First-principles data

r²SCAN+D3(BJ) run on rock-salt lithium chloride, (001)-oriented surface, film thickness 15.4 Å finished: γ_surf = 0.32 J m⁻²
PET-MAD-S 1.6 (machine-learned potential) run on HgZn4S5 (R3m) finished: stiffness matrix element C44 = 23.48 GPa, Poisson's ratio from the Hill-averaged bulk and shear moduli = 0.324
r2SCAN run on WGeSi (I4mm), (100) surface, 4.9 Å film finished: average nearest-neighbor distance = 2.503 Å, vertical distance between the film's topmost and bottommost nuclei = 3.562 Å, smallest interatomic separation = 2.413 Å
PET-OMat-S+D3(BJ) (machine-learned potential) run on InGaTe2 (P63mc), nanosheet, 3 monolayers finished: cleavage energy Ecl = 0.31 J m⁻²
PBEsol run on LiCo2O4 (Imma) finished: average DOS within approximately ±0.4 eV of the Fermi level = 0.608 states/eV per atom, maximum site-projected spin moment = 2.296 μB
PBE run on molybdenum hemicarbide (Mo2C) (Pbcn), (010)-oriented surface, film thickness 9.1 Å finished: average nearest-neighbor distance = 2.079 Å, vertical distance between the film's topmost and bottommost nuclei = 7.655 Å, smallest interatomic separation = 2.030 Å
PBE run on Sc2AlGaO6 (R3) finished: density = 4.446 g cm⁻³, average nearest-neighbor distance = 1.955 Å, lattice parameter a = 5.171 Å, lattice constant c = 13.68 Å, average distance from Al to its 6 nearest neighbors = 1.953 Å, average distance from Sc to its 6 nearest neighbors = 2.136 Å
HSE06 run on diantimony triselenide (Sb2Se3) (Pnma) finished: computed smallest direct gap = 1.276 eV; vs experiment: smallest direct gap = 1.22 eV
PBE+D3 run on AlSb (F-43m) finished: computed band gap = 1.25 eV; vs experiment: band gap = 1.6 eV (sphalerite, 298 K)
PBEsol run on SrPd2Ge2 (I4/mmm), (100)-oriented surface, film thickness 8.7 Å finished: average DOS within approximately ±0.2 eV of the Fermi level = 0.575 states/eV per atom
PBE run on Ga5AlN4P2 (Cm) finished: Voigt–Reuss–Hill shear modulus = 72.41 GPa, E_VRH = 181.4 GPa, Poisson's ratio from the Hill-averaged bulk and shear moduli = 0.253, empirically estimated Vickers hardness = 10.93 GPa
HSE06 run on GeSi2N4 (Pm), neutral Ge vacancy (site 1 of 2), 28-atom cell finished: computed HOMO-LUMO energy gap ΔEHL = 0.939 eV, maximum site-projected spin moment = 0.613 μB
r²SCAN+D3(BJ) run on CuAlSnO4 (Imma) finished: maximum site-projected spin moment = 0.072 μB
PBEsol run on GaAlB2N4 (P3m1), Cd at the Ga position (Cd_Ga), substitution level 1/4 (remark: doubtful) finished: total magnetization of the cell = 0.000 μB, maximum site-projected spin moment = 0.000 μB
LDA run on WMoSe2Te2 (Pm), sheet, 3 layers (remark: doubtful) finished: electron affinity = 4.10 eV
RPBE run on Mg2SiGeO6 (Cm) finished: average volume per atom = 11.3 Å³/atom
PBE run on auricupride (Cu3Au), (111)-oriented surface, film thickness 4.4 Å finished: average nearest-neighbor distance = 2.617 Å, vertical distance between the film's topmost and bottommost nuclei = 2.437 Å, smallest interatomic separation = 2.592 Å
optB88-vdW run on Ta2O5 (Cmmm), (110) surface, 14.9 Å film finished: valence band maximum below the vacuum level = 6.65 eV
PBEsol run on Sn2S3Se (Imm2), Fe at the Sn position (Fe_Sn) (next to 4 S and 2 Se), substitution level 1/8 finished: lattice parameter a = 7.356 Å, cell parameter along the b axis = 7.342 Å, lattice constant c = 10.33 Å, average nearest-neighbor distance at the 6-coordinate dopant site = 2.343 Å, volume change per atom = -3.060 %
PBE run on body-centered tetragonal elemental tin (I4/mmm), (110)-oriented surface, film thickness 15.1 Å finished: average nearest-neighbor distance = 3.219 Å, vertical distance between the film's topmost and bottommost nuclei = 12.18 Å, smallest interatomic separation = 3.187 Å
PBEsol+D3 run on Ga5AlN6 (P31m) finished: computed maximum gap around the Fermi energy = 2.307 eV, computed HOMO-LUMO energy gap ΔEHL = 2.307 eV
SevenNet-l3i5+D3(BJ) (machine-learned potential) run on BiSbSeTe2 (Pm) finished: incompressibility = 37 GPa
r2SCAN run on Nb2As3P (Cm), (010)-oriented surface, film thickness 8.3 Å (remark: doubtful) finished: work function = 4.55 eV
PBE run on LiIrAl2 (Fm-3m), neutral vacant Li site (Va_Li), pure-element reservoirs, 32-atom supercell finished: ΔEf = 0.66 eV